{"formula": "As1 Fe1 Sb1", "sg": "Pmn2_1, orthorhombic", "xc": "HSE12", "theoretical minimum direct band gap [eV]": 1.870}
{"formula": "C7 Pb1 Si6", "sg": "R3m, rhombohedral", "xc": "PET-OMAD-S (machine-learned potential)", "formation energy per atom [eV/atom]": 0.11}
{"formula": "TiRu4Zn2Ge", "sg": "P4/mmm", "xc": "PBEsol+SOC", "electronic density of states near the Fermi level (within about 0.2 eV) [states/eV per atom]": 0.945}
{"formula": "Sb4S3SeTe2", "sg": "R3m", "case": "+5.4% shear strain between [11-20] and [1-100]", "xc": "HSE06+D3(BJ)", "theoretical minimum direct band gap [eV]": 0.404}
{"formula": "As3 Ga3 In1 N1", "sg": "Pm, monoclinic", "case": "(010) biaxial strain, ε = +3%", "xc": "TM", "theoretical band gap [eV]": 0.00}
{"formula": "Ag1 In1 Sn1", "sg": "Ima2, orthorhombic", "xc": "r2SCAN", "remark": "without LO-TO splitting", "highest-frequency Γ mode without LO–TO splitting [cm^-1]": 157}
{"formula": "N6 Sr1", "sg": "Fddd, orthorhombic", "xc": "PBEsol", "total (electronic + ionic) dielectric constant": 6.5, "measured": "static permittivity 8.3"}
{"formula": "Li4BaSb2", "sg": "R-3m", "xc": "mBJ", "electron effective mass [m_e]": 0.47}
{"formula": "Na3 P2 Sb1 Sr3", "sg": "P-62m, hexagonal", "xc": "PET-OMat-S (machine-learned potential)", "formation energy per atom [eV/atom]": -0.79}
{"formula": "Nb1 S12 Y6", "sg": "R-3, rhombohedral", "xc": "HSE06", "electronic density of states near the Fermi level (within about 0.4 eV) [states/eV per atom]": 0.423}
{"formula": "Al4 S2 Se1 Te1", "sg": "R3m, rhombohedral", "xc": "evGW0@PBEsol", "theoretical minimum direct band gap [eV]": 2.223}
{"formula": "Cd1 S3 Zn2", "sg": "I-4m2, tetragonal", "case": "(001) biaxial strain, ε = +1.5%", "xc": "GW (G0W0@PBE)", "theoretical band gap [eV]": 2.62}
{"formula": "chalcopyrite ZnSiAs2", "sg": "I-42d", "xc": "HSE06", "V/N [A^3/atom]": 21.6}
{"formula": "Al3 Ga3 Y2", "sg": "Pmmm, orthorhombic", "xc": "PBEsol", "V/N [A^3/atom]": 18.6}
{"formula": "Ag1 F2 Na1", "sg": "P2_1/m, monoclinic", "case": "+2% strain along the [100] axis, no transverse cell relaxation", "xc": "PBEsol", "theoretical minimum direct band gap [eV]": 1.161}
{"formula": "Br4 O1 Tl1 W1", "sg": "C2/m, monoclinic", "case": "+1.6% (100) biaxial strain, out-of-plane dimension fixed", "xc": "optB88-vdW", "electronic density of states near the Fermi level (within about 0.2 eV) [states/eV per atom]": 0.902}
{"formula": "Cu2 Mg1 Zn3", "sg": "P6/mmm, hexagonal", "xc": "r²SCAN+SOC", "V/N [A^3/atom]": 14.7}
{"formula": "CH3Cl", "sg": "Cmc21", "xc": "HSE06+D3", "longest Cl–neighbour distance in the first coordination sphere [angstrom]": 1.774}
{"formula": "Co5 Ni1 Pt3", "sg": "P31m, trigonal", "xc": "r²SCAN+rVV10", "V/N [A^3/atom]": 12.4}
{"formula": "B3 N6 Na1 Sr4", "sg": "Im-3m, cubic", "case": "at the lattice parameters of NaBa4B3N6", "xc": "HSE06", "theoretical band gap [eV]": 2.59}
{"formula": "Co1 Sn1", "sg": "P6_3/mmc, hexagonal", "xc": "SOGGA", "V/N [A^3/atom]": 16.3}
{"formula": "Cd1 Mg2 O4 Zn1", "sg": "Cm, monoclinic", "case": "+1% (001) biaxial strain, out-of-plane dimension fixed", "xc": "r2SCAN", "E_strained − E_unstrained [meV atom⁻¹]": 2.083, "average in-plane stress (tensile positive) [GPa]": 2.551}
{"formula": "In4Bi3P", "sg": "P-43m", "xc": "r2SCAN", "bulk elastic modulus [GPa]": 41}
{"formula": "Al4 V3", "sg": "Immm, orthorhombic", "xc": "r²SCAN+D3(BJ)-ATM", "formation energy per atom [eV/atom]": -0.15}
{"formula": "Mg2In", "sg": "P-62m", "xc": "r2SCAN", "density [g/cm^3]": 3.984, "avg. NN distance rNN [angstrom]": 2.968, "a-axis length [angstrom]": 8.158, "c lattice constant [angstrom]": 3.545, "average of the 9 shortest interatomic distances from the In site [angstrom]": 3.030, "measured": "a = 8.27, c = 3.42 Å (Fe2P type)"}
{"formula": "Al1 Lu2 O6 Sc1", "sg": "C2/m, monoclinic", "xc": "MACE-MPA-0 (machine-learned potential)", "formation energy per atom [eV/atom]": -3.55}
{"formula": "As2 S6 Ti1", "sg": "R3, rhombohedral", "case": "(0001) biaxial strain, ε = +0.75%", "xc": "HSE06+D3", "remark": "without LO-TO splitting", "highest-frequency Γ mode without LO–TO splitting [cm^-1]": 423}
{"formula": "Pt1 V4", "sg": "C2/m, monoclinic", "xc": "BEEF-vdW", "electronic density of states near the Fermi level (within about 0.2 eV) [states/eV per atom]": 1.146}
{"formula": "Sn2 Y1 Zn1", "sg": "P4/mmm, tetragonal", "xc": "HSE06", "V/N [A^3/atom]": 23.2}
{"formula": "Al1 K1 O4 Si1", "sg": "I-4, tetragonal", "xc": "RPA@r²SCAN", "formation energy per atom [eV/atom]": -3.06, "measured": "Al1 K1 O4 Si1 (kaliophilite): formation enthalpy -2124.7 kJ/mol (298.15 K)"}
{"formula": "Br1 Mg1 O6 Tl1", "sg": "P312, trigonal", "xc": "MACE-MPA-0 (machine-learned potential)", "remark": "without LO-TO splitting", "highest-frequency Γ mode without LO–TO splitting [cm^-1]": 547}
{"formula": "Al1 B1 Ga2 N4", "sg": "P-42m, tetragonal", "xc": "r2SCAN", "remark": "without LO-TO splitting", "highest-frequency Γ mode without LO–TO splitting [cm^-1]": 767}